Calculated properties

1. KMn2F7 (space group P-1): DFT-PBE maximum atomic magnetic moment μ_max 3.33 Bohr magnetons, magnetization 0.59 T, energy change from FM to the most stable non-FM ordering 10 meV per magnetic atom
2. EuIrGa2 (space group Cmcm): DFT-PBE maximum atomic magnetic moment μ_max 6.63 Bohr magnetons, magnetization 0.98 T, magnitude of the spin polarization at the Fermi level 50 %, energy change from FM to the most stable non-FM ordering 5 meV per magnetic atom
3. Co8Si (space group I4/mmm, tetragonal): DFT-r2SCAN maximum atomic magnetic moment μ_max 1.86 Bohr magnetons, magnetization 1.66 T, magnitude of the spin polarization at the Fermi level 53 %, energy change from FM to the most stable non-FM ordering 131 meV per magnetic atom
4. LiCr3O8 (space group Pnnm): r2SCAN+U+rVV10 maximum atomic magnetic moment μ_max 2.34 Bohr magnetons, magnetization 0.00 T, energy change from FM to the most stable non-FM ordering -12 meV per magnetic atom
5. Na3Co2O4 (space group C2/c): DFT-r2SCAN maximum atomic magnetic moment μ_max 2.50 Bohr magnetons, magnetization 0.00 T, energy change from FM to the most stable non-FM ordering -102 meV per magnetic atom
6. rutile-type vanadium(II) fluoride: DFT-PBE maximum atomic magnetic moment μ_max 2.22 Bohr magnetons, magnetization 0.00 T, energy change from FM to the most stable non-FM ordering -23 meV per magnetic atom
7. Ba2FeO4 (space group P21/c, monoclinic): r2SCAN+U maximum atomic magnetic moment μ_max 3.01 Bohr magnetons, magnetization 0.00 T, energy change from FM to the most stable non-FM ordering -5 meV per magnetic atom
8. BaLaMn2O6 (space group P4/mmm, tetragonal): DFT-r2SCAN maximum atomic magnetic moment μ_max 2.99 Bohr magnetons, magnetization 0.69 T, magnitude of the spin polarization at the Fermi level 100 %, energy change from FM to the most stable non-FM ordering 6 meV per magnetic atom; vs experiment: saturation moment per atom = 0.6 μB (A-site ordered perovskite, tetragonal, in 5 T field, magnetization)
9. Ba2Ir3Cd (space group R-3m, rhombohedral): DFT-r2SCAN maximum atomic magnetic moment μ_max 0.22 Bohr magnetons, magnetization 0.00 T, magnitude of the spin polarization at the Fermi level 0.0 %, energy change from FM to the most stable non-FM ordering -1 meV per magnetic atom
10. K2WTcO6 (space group R-3m, rhombohedral): DFT-r2SCAN maximum atomic magnetic moment μ_max 1.24 Bohr magnetons, magnetization 0.00 T, energy change from FM to the most stable non-FM ordering -376 meV per magnetic atom
11. MnAuIn (space group F-43m, cubic): DFT-r2SCAN (remark: the magnetic order is undecided) maximum atomic magnetic moment μ_max 4.27 Bohr magnetons, magnetization 0.76 T, magnitude of the spin polarization at the Fermi level 36 %, energy change from FM to the most stable non-FM ordering 1.9 meV per magnetic atom
12. RbV2Se2F (space group P4/mmm): DFT-r2SCAN maximum atomic magnetic moment μ_max 2.06 Bohr magnetons, magnetization 0.00 T, energy change from FM to the most stable non-FM ordering -339 meV per magnetic atom
13. Ba2MnTcO6 (space group Fm-3m): r2SCAN+U maximum atomic magnetic moment μ_max 4.17 Bohr magnetons, magnetization 0.34 T, magnitude of the spin polarization at the Fermi level 98 %, energy change from FM to the most stable non-FM ordering 53 meV per magnetic atom
14. Mn7O8 (space group Fm-3m, cubic): r2SCAN+U maximum atomic magnetic moment μ_max 4.24 Bohr magnetons, magnetization 0.21 T, energy change from FM to the most stable non-FM ordering -53 meV per magnetic atom
15. Sr4MnO6 (space group I4/mmm): DFT-r2SCAN maximum atomic magnetic moment μ_max 2.39 Bohr magnetons, magnetization 0.00 T, energy change from FM to the most stable non-FM ordering -88 meV per magnetic atom
16. Co9H (space group P63mc, hexagonal): DFT-r2SCAN maximum atomic magnetic moment μ_max 1.93 Bohr magnetons, magnetization 1.87 T, magnitude of the spin polarization at the Fermi level 63 %, energy change from FM to the most stable non-FM ordering 135 meV per magnetic atom